Calculated properties

Task: estimate the RPBE ΔSCF on r2SCAN+rVV10 geometries result for a surface Cu atom (bonded to H and 8 Cu, and to Si of the adsorbate; 0.1 Å above the adsorbate-free surface's top heavy atom; one of 3 alike) beside reacted SiH3(NiPr2) (split into C6H16NSi (on Cu) and H (on Cu)) on bare Cu(100) (coverage 0.99 per nm²) (remark: its lab check passed, but had no case like this; other products may be lower).
Answer: Cu 2p3/2 BE (vs. EF, one-point calibration to experiment) 933.02 eV and XPS chemical shift of Cu 2p3/2 from the substrate component 0.21 eV